1. near-interfacial Cu_i defect in an a-Al₂O₃/a-InGaZnO₄ stack, 1.2 Å into the amorphous InGaZnO4 from interface 1, bonded to 4 O at charge +3, bonded to 3 O at charge +1: r2SCAN (remark: one site in one model; shallow levels aren't counted) stable charge with the Fermi level at the VBM of amorphous InGaZnO4 2 e, stable charge with the Fermi level at the CBM of amorphous InGaZnO4 1 e
2. added iridium atom in amorphous SiOₓ at x = 1.75, charge 0, mean over cells: r2SCAN (remark: the glass is a bond-switching model) net spin moment (at the start of migration) 1 μB, distance from Ir to its nearest atom (at the start of migration) 2.17 Å, strain energy of the glass (at the start of migration) 3.64 eV
3. polar o-Hf₀.₅Zr₀.₅O₂ co-doped on the cation sublattice with La (12.5%) and Mo (6.25%), stress-free, one quasi-random Hf13Zr13La4Mo2O64 cell: PBEsol mean static permittivity (at fixed strain) 29.5, static permittivity along the long axis a (at fixed strain) 23.2, static permittivity along b (at fixed strain) 33.5, static permittivity along the polar axis c (at fixed strain) 31.8
4. fluorinated α-Al2O3(0001), with 10.2 F per nm², reaction Al* + F* + HI(g) → AlI* + HF(g) at a top Al atom (originally bonded to 3 F and 3 O), in a rebuilt form of the surface, 1.37 nm² cell: RPBE//r²SCAN+rVV10 (remark: not checked against measurements; the surface has many rebuilt forms, and lower ones may exist) reaction energy of the ligand's uptake 0.11 eV
5. bulk crystalline LaF₃ in P-3c1, etch reaction LaF3(s) + 2 CH3SH(g) → LaF(SCH3)2(g) + 2 HF(g): ωB97M-V//r²SCAN+rVV10 (remark: only r2SCAN+rVV10 has a lab check's verdict) overall reaction energy per atom removed 6.64 eV
6. zincblende InP, Cd–P defect pair (Cd_In–P_In), charge -1, C1 symmetry, local vibrational mode: the highest of 10: r2SCAN share of the mode's kinetic energy (on the defect's P) 0.53, share of the mode's kinetic energy (on a P 2.23 Å from the defect's P) 0.30, share of the mode's kinetic energy (on a P 2.26 Å from the defect's P) 0.13, angle of the motion from a ⟨110⟩ direction (for the defect's P) 11 degrees
7. W at the Σ13 (431) symmetric tilt grain boundary about [1̄11] in fcc Cu, one solute atom per 0.98 nm²: r2SCAN (remark: only its sign was checked against measurements) Rice-Wang change in the work of separation per solute atom (negative if embrittling) (solute left where the cleavage finds it) 0.99 eV, change in the work of separation per area (solute left where the cleavage finds it) 0.16 J/m²
8. amorphous In-Ga-Zn-O (In:Ga:Zn = 3:2:1), mean spectrum of 8 random O atoms, defect-free, quenched sample 7, 1 eV broadening, energy scale calibrated to ZnO's measured peak: LAK with a full core hole on r²SCAN geometries (remark: not checked against measurements; a learned potential made the glass) peak cross-section of the O K-edge absorption (1st of 2 peaks) 0.93 Mb, peak cross-section of the O K-edge absorption (2nd of 2 peaks) 0.75 Mb
9. individual Ag adatom on Al(111) at +3% (tensile) in-plane biaxial strain: transition-state theory on RPBE with r²SCAN+rVV10's prefactor (remark: not checked against measurements; the prefactor is assumed, and may be tenfold off) rate per path of exchange with a surface atom (25 °C) 170000 s⁻¹, rate per path of exchange with a surface atom (100 °C) 4.3e+06 s⁻¹, rate per path of exchange with a surface atom (250 °C) 1.7e+08 s⁻¹, rate per path of exchange with a surface atom (400 °C) 1.3e+09 s⁻¹
10. amorphous oxide of Ga and Zn in the atomic ratio 5:1, Ga atom (with a share of the trapped electrons; neighbours O at 1.83, 1.90 and 1.95 Å; nearest metal Ga at 2.43 Å; 3.82 Å from the defect) at interstitial H (charge -1; as a hydroxyl; nearest metals Ga at 2.4 Å, Ga at 2.5 Å, Ga at 2.8 Å, Ga at 3.0 Å and Ga at 3.2 Å): LAK ΔSCF on r²SCAN geometries (remark: not checked against measurements; a learned potential made the glass; metals trap two of the electrons; includes a lasting rearrangement of the glass; without the cell's charged background, about 0.2 eV higher per unit of positive charge) core-level Ga 2p binding-energy shift (relative to its element's mean in the defect-free film) -1.07 eV
11. reaction 5/3 Ni2Al3(s) + NiCl2(g) → 2/3 AlCl3(s) + 13/3 NiAl(s): r²SCAN+rVV10//rev-vdW-DF2 (remark: this method missed its lab check, putting depositions too far uphill) electronic reaction energy -4.65 eV, reaction free energy with each gas at 1 bar (200 °C) -3.72 eV, reaction free energy with each gas at 1 bar (300 °C) -3.53 eV, reaction free energy with each gas at 1 bar (400 °C) -3.35 eV
12. TaSi₂ in P6₂22, no. 180, bound H–vacancy pair, with the vacancy on the Si site,, H next to 2 Ta and 2 Si, including the vacancy's formation, H taken from H2 gas, removed Si referred to the pure element: r2SCAN (remark: not checked against measurements) solution energy (without zero-point energy) 1.98 eV, solution energy (with zero-point energy) 2.02 eV